DFT results

Within PET-OMat-S (machine-learned potential), the neutral point defect Ga_i in ordered Ga0.5Al0.5P (R3m) (28-atom cell, from the pure elements) is found to have a formation energy of 3.09 eV.

Within DFT-PBEsol, the (010) surface of Li2TaNbO6 (Amm2) (13.1 Å film) is found to have an ionization energy of 7.70 eV.

A (001) slab of KS2Sb (C2/c) (5.8 Å film) was studied in DFT-r2SCAN, where its ionization energy equals 5.00 eV.

An isolated sheet of ε-gallium telluride (3 layers) was studied in PBE+D3(BJ), where its cleavage energy equals 0.32 J/m².

Within DFT-PBE, a (010) slab of Sb2SeTe2 (Cm) (4.2 Å film) is found to have an electron affinity of 3.51 eV.

Within MACE-MPA-0 (machine-learned potential), CoNiRu (P21/m) is found to have a lowest optical phonon at the zone centre (negative if imaginary) of 100.3 cm⁻¹.

Within SevenNet-0 (machine-learned potential), wurtzite Si0.5Ge0.5 (P63mc) is found to have a formation energy of 0.00 eV per atom.

The (010) surface of ScTiN2 (Pmmn) (6.6 Å film) was studied in DFT (LDA), where its surface energy equals 1.60 J/m².